Computed values

Task: estimate the r2SCAN+rVV10 result for CsLaTe4 [P4/nbm].
Answer: mean atomic volume 39.3 A^3/atom

Task: estimate the r2SCAN+rVV10 result for TiYLaLiO₅Cl [P4/nmm].
Answer: magnetic moment per atom 0.00 μB/atom

Task: estimate the r2SCAN+rVV10 result for Rh₂BiO₃F₃ [P31m].
Answer: theoretical min. direct gap 1.70 eV

Task: estimate the r2SCAN+rVV10 result for VAl₅Hg₂Rb₈Te₁₆ [P4̄2m].
Answer: incompressibility 22 GPa

Task: estimate the r2SCAN+rVV10 result for the (213̄4) facet of In₇AsP₆ [R3].
Answer: γ_surf 0.83 J/m²

Q: What does r²SCAN give for MoNb₃TmS₈ [Cmcm] (remark: 4f moments left out)?
A: The magnetic moment per atom is 0.00 μB/atom.

Task: estimate the r²SCAN result for B2O3 [Pbcn].
Answer: crystal density 3.09 g/cm3, energy relative to competing phases 23 meV atom⁻¹ and crystal binding energy relative to isolated atoms 6.70 eV/atom
Measurements on B2O3 (amorphous) find a density of 1.84 g/cm³ (293 K). Measurements on B2O3 (phase not stated) find a cohesive energy of 6.467 eV per atom (heats of formation).

Q: What does r²SCAN give for a neutral vacancy on the O sublattice (V(O)) in PaCsTeO₆ [Imma]?
A: The net moment change per monovacancy (ΔM_vac) is 0.00 μ_B.

Q: What does r²SCAN give for the (0001) facet of Ni₃Sc [R3̄m]?
A: The vacuum work function is 3.30 eV.

Q: What does r2SCAN+rVV10 give for In6Al6SbAs11 [P1]?
A: The mean atomic volume is 25.7 A^3/atom.

Task: estimate the r²SCAN result for the (112̄0) facet of Zn₃CuBa₄Si₁₉ [R3c].
Answer: γ_surf 0.93 J/m²

Q: What does r²SCAN give for RhNi₂Y₃Sb₃ [Pnma]?
A: The heat of formation is -0.98 eV/atom.

Task: estimate the r²SCAN result for InIrNi₆ [Fm3̄m].
Answer: magnetic moment per atom 0.43 μB/atom

Q: What does GGA-PBEsol give for ThSiS₄ [I4̄2d]?
A: The crystal density is 4.64 g/cm3 and the energy relative to competing phases is 48 meV atom⁻¹.

Q: What does r2SCAN+rVV10 give for BiAs₃O₆ [P2₁2₁2]?
A: The crystal density is 5.58 g/cm3, the energy relative to competing phases is 80 meV atom⁻¹ and the crystal binding energy relative to isolated atoms is 4.15 eV/atom.

Q: What does r²SCAN give for Nb₄SiSeS₃ [I4/mcm]?
A: The magnetic moment per atom is 0.00 μB/atom.

Q: What does r2SCAN+rVV10 give for PtRb₂P₂ [Cmcm]?
A: The incompressibility is 26 GPa.

Task: estimate the r2SCAN+rVV10 result for Ba3AlN3 [P21/c].
Answer: heat of formation -0.97 eV/atom

Q: What does r2SCAN0 give for Al₇PtF₂₄ [P1̄]?
A: The crystal density is 3.80 g/cm3 and the energy relative to competing phases is 41 meV atom⁻¹.

Task: estimate the r²SCAN result for Ti₃Ac₂O₉ [P3̄m1].
Answer: mean atomic volume 12.9 A^3/atom

Task: estimate the r2SCAN+rVV10 result for Sr₄GeTe₂ [Cc].
Answer: magnetic moment per atom 0.00 μB/atom

Task: estimate the r²SCAN result for sodium tetrafluoroborate [I4̄].
Answer: magnetic moment per atom 0.00 μB/atom

Task: estimate the r²SCAN result for the (111) surface of LaIn3 [Pm-3m].
Answer: vacuum work function 3.62 eV

Task: estimate the r2SCAN+U result for Mo₁₂Al₁₂O₃₅N [Cm].
Answer: incompressibility 136 GPa